Simulation summary

At the PBEsol+DMFT level, neutral Mn_Te in MnCu3Te4 [P-43m] (32-atom simulation cell) shows a largest lasting magnetic moment of any d shell in the paramagnetic regime of 4.103 μ_B and a largest instantaneous d-shell moment m_inst of 4.157 μ_B.

According to r²SCAN, a (010)-oriented surface of MnFe4Ni [Amm2] (film thickness 5.7 Å) has a net spin moment of 2.78 μB/atom.

At the HSE level, Ta5WC6 [C2/m] (remark: doubtful: it includes the strain energy of another functional's geometry) shows a formation energy per atom of -0.57 eV atom⁻¹.

According to r2SCAN+SOC, a (100)-oriented surface of Hf2PdSi2 [Immm] (film thickness 5.7 Å) has a near-Fermi-level density of states (DOS, window half-width ≈ 0.2 eV) of 0.597 states/eV per atom.

According to WC, Ta_Zr (site 1 of 2) in Zr3MoRu2Si3 [Cm] (substituted fraction x = 1/9) (remark: doubtful: it includes the strain energy of another functional's geometry) has a substitution energy of 0.73 eV.

According to GGA-PBEsol, Al5P3AsSb [R3m] has an average volume per atom of 22.5 A^3/atom.

According to r²SCAN, a (11-20)-oriented surface of TaW2MoP4 [P-6m2] (film thickness 8.1 Å) has a surface energy per unit area of 2.60 J m⁻².

According to PET-OMat-S (machine-learned potential), a (100)-oriented surface of YFe2BSi [I4mm] (film thickness 7.4 Å) has a surface energy per unit area of 2.00 J m⁻².

According to GGA-PBEsol, a (110)-oriented surface of MnAu2Ga [Fm-3m] (film thickness 6.7 Å) has a near-Fermi-level density of states (DOS, window half-width ≈ 0.2 eV) of 0.466 states/eV per atom, a spin polarization around the Fermi energy of -16.94 % and a highest spin magnetic moment among all atomic sites of 4.117 μ_B.

According to rev-vdW-DF2, LaPt3Al2 [Cmcm] (remark: doubtful: it includes the strain energy of another functional's geometry) has a formation energy per atom of -1.05 eV atom⁻¹.

According to r²SCAN, Ti2MoMn3 [P4/mmm] has an average volume per atom of 13.1 A^3/atom.

At the r²SCAN level, La2PdAgGe2 [P-6m2] shows a unit-cell edge length a of 4.420 Å, a c of 8.435 Å, a crystallographic density Dx of 7.416 g/cm³, an average nearest-neighbor distance of 2.787 Å and a shortest interatomic distance of 2.552 Å.